vdW-DF3-opt1 gives BaNa2SnS2Se2 (C2) (remark: doubtful: it includes the strain energy of another functional's geometry) an E_f of -1.22 eV atom⁻¹.
PBEsol+DMFT predicts that Zn3CoN (P4/mmm) has a maximum PM-phase persistent d-shell moment of 0.407 μ_B, a largest unscreened (instantaneous) d-shell local moment of 1.450 μ_B and a quasiparticle mass renormalisation of 1.591.
PBEsol predicts that Hf3Ga (Pm-3n) has an average volume per atom of 19.4 Å^3/atom.
r2SCAN+rVV10 gives MoTe3S8 (R-3m) an E_f of -0.17 eV atom⁻¹.
HSE06 gives InGa3PSb2As (Pmm2) (uniaxial strain ∥ [001]: -1%) (remark: without LO-TO splitting) a maximum zone-center phonon frequency (no LO-TO splitting) of 318 1/cm.
r2SCAN gives Ni2HfGe2 (I4/mmm) an E_f of -0.48 eV atom⁻¹.
PET-OMAD-S (machine-learned potential) gives Li3Sn (Fm-3m) (at p = 3 GPa) an average volume per atom of 15.8 Å^3/atom.
r2SCAN gives NaLi3Zr2Se6 (C2) a calculated band-gap energy of 1.41 eV.
HSE06 gives Al5AsSb4 (R3m) (at 1.5 GPa) a calculated direct gap E_g,dir of 1.132 eV.
HSE06 predicts that MgHg4STe4 (Imm2) has a calculated band-gap energy of 0.30 eV.
r2SCAN+rVV10 gives TiMo2S4Se2 (P-3m1) a D(E) averaged from about 0.2 eV below to about 0.2 eV above E_F of 0.400 states/eV per atom, a polycrystalline shear modulus in the Voigt-Reuss-Hill approximation of 31.88 GPa, an E_Hill of 77.11 GPa, a C11 of 154.6 GPa, a C12 of 13.21 GPa and a C13 of 20.73 GPa.
PET-OMAD-S (machine-learned potential) predicts that BeCdSi2As4 (I-4) (-2.25% axial strain along [001] at fixed cross-section) (remark: without LO-TO splitting) has a maximum zone-center phonon frequency (no LO-TO splitting) of 500 1/cm.
LDA predicts that Mg3Zn2 (P-3m1) has a D(E) averaged from about 0.2 eV below to about 0.2 eV above E_F of 0.233 states/eV per atom.
HSE06 gives Ba2Li (I4/mcm) a C33 of 12.64 GPa, a C44 of 4.23 GPa, a VRH Poisson's ratio of 0.271, a polycrystalline P-wave velocity of 2.248 km s⁻¹, an isotropic aggregate V_S of 1.261 km s⁻¹ and a Debye temperature from elastic constants of 110.8 K.
PBEsol gives BaAuSi2Ge (I4mm) (remark: without LO-TO splitting) a maximum zone-center phonon frequency (no LO-TO splitting) of 293 1/cm.
HISS predicts that AlSiS3 (P-31m) has a bulk modulus of 80 GPa.
LAK predicts that Zr6AlGa2C3 (C2/m) has a calculated band-gap energy of 0.00 eV.
WC gives ZnLaLuSiO6 (R3) an E_f of -2.99 eV atom⁻¹.
HSE06 gives Ge4S2SeTe (C2/m) an average volume per atom of 21.9 Å^3/atom.
TASK gives PbGeO4 (I-4m2) (fixed SnGeO4 cell) a calculated direct gap E_g,dir of 2.305 eV.
r2SCAN+D3(BJ) gives NbOCl2Br (C2/m) an average volume per atom of 24.1 Å^3/atom.
r2SCAN gives TaVCu6Zn4 (I4/mmm) ([110]–[001] shear strain: +3.6%) a D(E) averaged from about 0.4 eV below to about 0.4 eV above E_F of 0.472 states/eV per atom, an energy difference ΔE with respect to the unstrained lattice of 5.175 meV per atom and a shear stress σ_s of 3.617 GPa.
TASK gives LiCuGa2Se2S2 (C2) (+2.4% biaxial strain in the (010) plane) a calculated band-gap energy of 2.18 eV.
r2SCAN+D3(BJ)-ATM gives Pd5InAs (P4/mmm) an E_f of -0.54 eV atom⁻¹.
PBEsol gives CdZnSe2 (R3m) (-1% biaxial strain in the (0001) plane) an energy difference ΔE with respect to the unstrained lattice of 1.833 meV per atom and an average of the two in-plane principal stresses (tension taken as positive) of -1.002 GPa.
MS1 predicts that CaIr2SiGe (I4mm) (+1% biaxial strain in the (100) plane) has an average volume per atom of 17.4 Å^3/atom.
r2SCAN predicts that A15 Mo3Sn (Pm-3n) (biaxially strained by -3% in the (001) plane) (remark: without LO-TO splitting) has a maximum zone-center phonon frequency (no LO-TO splitting) of 276 1/cm.
PET-OMat-S (machine-learned potential) predicts that cadmium silicon diphosphide (I-42d) (uniaxial strain ∥ [110]: +3.6%) has an average volume per atom of 22.0 Å^3/atom.
GFN1-xTB (tight binding) predicts that SnSi3 (P-4m2) (+1.5% uniaxial strain along [100]) has an energy difference ΔE with respect to the unstrained lattice of 1.375 meV per atom and a uniaxial tensile stress (negative in compression) of 1.250 GPa.
PBEsol+D3(BJ) gives CdPbSTe (Pmm2) (remark: doubtful: it includes the strain energy of another functional's geometry) an E_f of -0.34 eV atom⁻¹.
PBEsol+DMFT predicts that MoPt2-type VPt2 (under biaxial strain of -2.25% in the (010) plane, other dimensions fixed) has a maximum PM-phase persistent d-shell moment of 0.262 μ_B, a largest unscreened (instantaneous) d-shell local moment of 1.881 μ_B and a quasiparticle mass renormalisation of 1.231.
SevenNet-0 (machine-learned potential) gives NbGa (Cmcm) (biaxially strained by -1% in the (010) plane) a lowest zone-center optical phonon frequency (negative if imaginary) of 54.88 1/cm.